DFT results

LC-ωPBE-D3(BJ)/SMD//B3LYP-D4 predicts that the aqueous cleavage of the In-O bond of In(OH)2(H2O)-OGa(OH)2(H2O) (a cluster model of an oxide of In, Ga, Zn or Sn, such as IGZO or ITO) by HF with H3O⁺ (3 further explicit waters, etchant at 1 mol/L, its parts already together, a path on which the metal first binds the new group) (remark: this method missed its lab check; the metal has fewer neighbors than in many solids, so may react far more easily than its film; the metal may hold too few waters; ωB97M-V's barriers on metals are below measured ones; forms with a further bridge, which can be much lower, were left out) has a Gibbs energy barrier at 25 °C (largest rise from the reactants or any minimum reached first) of 48.8 kJ/mol and a log10 of the Eyring rate per bond in s⁻¹ (25 °C, 1 mol/L of preassociated etchant) of 4.2. PBEsol on HSE06 geometries predicts that the Cd–Cd complex (CdGa–CdGa) in GaN (charge +1, spin 3/2, about C1 symmetry, nucleus: Cd with 4 N at 2.11 to 2.19 Å, part of the defect, 2.14 Å from the atom with the most spin) has a net spin on the atom (in its Voronoi cell) of 0.069 electrons. rev-vdW-DF2 predicts that an ordered monolayer of the phosphonic acid C6H6F9O3P (R-PO(OH)2 → RPO3H* + H*, R = 1H,1H,2H,2H-perfluorohexyl, H* on a surface anion) on bare rutile SnO$_2$(110) (areal density 1.86 nm⁻², 2-molecule supercell) (remark: sensitive to the slab's thickness; protons moved, so the layer isn't quite the equation's product) has a number of gauche bonds in the tails of 1 per cell, a mean number of bonds to the surface of 2 per molecule and a mean bond length from the molecule's O to the surface's Sn of 2.06 Å. rev-vdW-DF2 predicts that SiHCl$_3$ on Mo$_3$Si(110) with Si termination and an O precoverage of 16.3 per nm² (A = 1.35 nm²) (remark: this method missed its lab check on clean surfaces; the surface itself rearranges; the layer rearranges into a lower form than its reference; the search may have missed a lower arrangement of the layer; may include a further rebuilding of the surface; it binds differently on the clean surface) has a change in adsorption energy from the clean surface (positive if weaker) of 0.09 eV. harmonic transition-state theory on rev-vdW-DF2 predicts that the decomposition of surface-bound CH$_2$CCHCCH to surface-bound CH$_2$CCH and CHC on aluminum-terminated NiAl(100) (remark: this method missed its lab check on barriers) has a log10 of the forward rate constant in s⁻¹ (200 °C) of -0.8, a log10 of the forward rate constant in s⁻¹ (300 °C) of 1.7, a log10 of the forward rate constant in s⁻¹ (400 °C) of 3.4, a log10 of the backward rate constant in s⁻¹ (300 °C, per site at unit coverages) of -0.6 and a log10 of the reaction probability per collision from the gas (300 °C) of 0.0. r2SCAN predicts that amorphous Ru$_{50}$Ti$_{50}$ with one added Ti atom (largest interstitial voids as initial sites, relaxed, arithmetic mean over sites) (remark: not checked against measurements; a learned potential made the glass) has a solution energy (against bulk Ti) of -0.47 eV and a solution energy at the easiest hop's saddle (against bulk Ti) of 0.99 eV. r2SCAN on r2SCAN+rVV10 geometries gives a Cl atom (bonded to Si, and to Ti of the surface; one of 2 alike) of intact adsorbed SiHCl3 on OH-terminated anatase TiO$_2$(001) (4.7 terminal OH nm⁻²) (adsorbed at a surface density of 0.78 × 10¹⁴ per cm²) (remark: the real surface's full reconstruction is left out) a Bader charge of Cl (ground state) of -0.70 e, a Bader charge of Cl (with the core hole, counting its charge) of 0.01 e and an adsorbate's gain of Bader electrons with the core hole (which overstates the charge transfer) of 0.21. r2SCAN gives amorphous Zn$_2$SiO$_4$ with one added Ni atom (defect charge +2, energetically preferred site of each cell, arithmetic mean over cells) (remark: a learned potential made the glass) a Bader charge of Ni of 1.33 e and a net spin moment of 2 μB.